Simulation summary

Crystal & Space group & System & Method & Remark & Result \\
\hline
ZnSe & F-43m & slip by 1/2[1-10] on (111), in the shuffle set, under 2% tensile biaxial strain in the plane & PBEsol on r2SCAN geometries & not checked against measurements & unstable stacking energy, atoms relaxed laterally as well as along the fault normal 736 mJ/m² \\
CHNC(CH3)NCH on the mixed aluminum/cobalt-terminated CoAl (110) surface & - & - & rev-vdW-DF2 & this method missed its lab check & formation energy (gas-phase references: CH4, NH3, H2) 4.43 eV \\
amorphous Ga-Zn-O with Ga:Zn = 5:1 & - & Ga atom (bonded to 5 O; 3.98 Å from the defect) at an O vacancy holding one H (charge -1; as H on metal; the missing O was bonded to 3 Ga; nearest metals Ga at 1.5 Å, Ga at 1.7 Å, Ga at 2.1 Å, Ga at 3.2 Å and Ga at 3.4 Å) & r2SCAN meta-GGA & such values missed their lab check; a learned potential made the glass; metals trap two of the electrons, and in HSE06 such forms are almost never as stable as charge +1 & ⁷¹Ga QCC (C_Q) 14.9 MHz; EFG asymmetry parameter η 0.86 \\
the reaction SiI2* → SiI* + I* on Si-terminated C54-TiSi2(111) & - & - & r2SCAN+rVV10//rev-vdW-DF2 & the same calculation in rev-vdW-DF2 missed its lab check & activation energy from the adsorbed reactant 0.46 eV; transition-state energy relative to the gas-phase reactant -1.98 eV \\
bare (111)-oriented rhodium surface & - & intact adsorbed AlCl3, adsorbed at a surface density of 1.01 × 10¹⁴ per cm² & r2SCAN on r2SCAN+rVV10 geometries & at best metastable, as a reacted form is lower & surface work function in the presence of the adsorbate 5.65 eV \\
Al & Fm-3m & free-standing 0.76 nm diameter [110] nanowire, 8 atoms per repeat, 300 K, current along the wire & r2SCAN meta-GGA & not checked against measurements; another spin state competes & ballistic quantum conductance at ΔEF = -0.2 eV 9.91 G₀; ballistic quantum conductance at ΔEF = -0.1 eV 9.44 G₀; ballistic quantum conductance at ΔEF = +0.1 eV 10.5 G₀; ballistic quantum conductance at ΔEF = +0.2 eV 9.88 G₀ \\
AlN(0001), with NH2 on three in four of the top Al atoms and NH3 on the rest & - & MoOCl4 adsorbed, 1.00 nm² cell, gas at 10 Pa & transition-state theory on optB88-vdW//r2SCAN+rVV10 & not checked against measurements; an electron probably moves on adsorption; the adsorbed molecule is an ion; the polar slab has an unscreened field & log10 θ_mol,eq (fractional, non-reactive) at 250 °C -4.0 \\
surface reaction MoO2Cl2* + H* → MoO2Cl* + HCl* on the Si-terminated Mo3Si(110) surface & - & - & harmonic transition-state theory on optB88-vdW//rev-vdW-DF2 & the same calculation in rev-vdW-DF2 missed its lab check on barriers & common logarithm of the rate constant of the forward reaction in s⁻¹ per site, at 200 °C and unit coverages 2.0; common logarithm of the rate constant of the forward reaction in s⁻¹ per site, at 300 °C and unit coverages 4.1; common logarithm of the rate constant of the forward reaction in s⁻¹ per site, at 400 °C and unit coverages 5.6; log10(k_rev/s⁻¹) at 300 °C, per site at unit coverages 8.4 \\